[HSE06 hybrid DFT] SrInGeH (P3m1, No. 156), Bi substituting for Ge, 1 in 9: calculated widest gap near the Fermi level = 0.842 eV, calculated gap between filled and empty levels = 0.000 eV
[SCAN+rVV10] ordered Ta₀.₅Nb₀.₅VN₂ (P6̄m2, No. 187), Hf substituting for Ta, 1 in 4: density of states within about 0.4 eV of the Fermi level = 0.318 states/eV per atom
[HSE12s] Fe₂CoPdNi₂ intermetallic, (100)-oriented film, about 11 Å thick (on the ordered crystal's own axes): net moment = 1.8 μB per atom
[r2SCAN meta-GGA] AgInBi intermetallic (F4̄3m, No. 216): lattice constant a = 6.859 Å
[r2SCAN+D3(BJ)-ATM] copper hafnium sulfide Cu₂HfS₃ (P2₁/m, No. 11): energy of formation = -1.1 eV per atom
[r2SCAN meta-GGA] TiAuGa₂ intermetallic (P4/mmm, No. 123): lattice constant a = 4.070 Å, lattice constant c = 3.839 Å, density = 10.04 g/cm³, mean distance to the nearest neighbour = 2.797 Å, mean distance from Ga to its 12 nearest neighbours = 2.824 Å
[r2SCAN meta-GGA] yttrium silver sulfide YAgS₂ (C2, No. 5), (100) surface, 13.3 Å film: ionization potential = 6.3 eV
[HSE06+D3] ordered GaSe₀.₅S₀.₅ (Pmn2₁, No. 31), two-dimensional (2D) nanosheet, 2 layers: calculated smallest direct gap = 2.713 eV
[DFT (PBEsol)] chrome carbide (R3̄c, No. 167), vanadium substituting for Cr, 1 in 24: density of states within about 0.4 eV of the Fermi level = 1.019 states/eV per atom
[GW (G0W0 from PBE)] (100)-oriented thallium gallium diselenide surface (I4/mcm, No. 140), 8.0 Å film: calculated band gap = 2.0 eV [measured: bulk TlGaSe2 (monoclinic, C2/c): band gap = 1.95 eV (indirect)]
[AM05] VNi2Si3 (R3m), As substituting for Si (site 2 of 3), 1 in 12 (remark: doubtful: it includes the strain energy of another functional's geometry): substitution energy = 0.8 eV
[r2SCAN+rVV10] MnNi₂Zn intermetallic (P4/mmm, No. 123), neutral vacant Mn site, 32-atom cell, from the pure elements (remark: doubtful: it includes the strain energy of another functional's geometry): defect formation energy = 2.6 eV
[DFT (PBEsol)] (112̄0)-oriented Ga₄NP₃ surface (P3m1, No. 156), 3.7 Å film: electron affinity = 3.5 eV
[DFT-LDA] zirconium palladium oxide ZrPd₂O₆ (P3̄1m, No. 162), (112̄0) surface, 10.2 Å film: ionization potential = 6.8 eV
[r2SCAN meta-GGA] Cu2ZnSnSe4 (I-42m), Li substituting for Sn, 1 in 4: substitution energy = -0.1 eV
[AM05] MoSi2-type Ti₂Pd (I4/mmm, No. 139): density of states within about 0.2 eV of the Fermi level = 0.649 states/eV per atom, mean Fermi velocity = 4.074 10⁵ m/s
[r2SCAN+SOC] Y₂AgSn intermetallic (P4/mmm, No. 123): energy of formation = -0.6 eV per atom
[HISS] hafnium silicide Hf₃Si₂ (P4/mbm, No. 127), Mo substituting for Si, 1 in 12: density of states within about 0.4 eV of the Fermi level = 0.430 states/eV per atom
[HSE06 hybrid DFT] ZrCuSn (Pnma): density of states within about 0.4 eV of the Fermi level = 0.325 states/eV per atom
[HSE06 hybrid DFT] Sr₂CuO₂F₂ (Fmmm, No. 69): density of states within about 0.4 eV of the Fermi level = 0.085 states/eV per atom
[rVV10] BiIO4 (Pca21), P substituting for O (site 2 of 4), 1 in 16: substitution energy = 4.4 eV
[r2SCAN meta-GGA] La₂IrPt₃Ga₄ intermetallic (C222, No. 21), Zn substituting for Ga (site 2 of 3), 1 in 12: lattice constant a = 6.053 Å, lattice constant b = 6.054 Å, lattice constant c = 10.51 Å, mean distance from the doped site to its 4 nearest neighbours = 2.579 Å, change in volume per atom = -0.059 %
[DFT (PBEsol)] Mg₂MnNi₃ intermetallic (P6₃/mmc, No. 194): lattice constant a = 4.871 Å, lattice constant c = 7.670 Å, density = 5.893 g/cm³, mean distance to the nearest neighbour = 2.509 Å, shortest distance between two atoms = 2.364 Å
[r2SCAN meta-GGA] skutterudite IrP3 (Im-3), As substituting for P, 1 in 24: substitution energy = 0.5 eV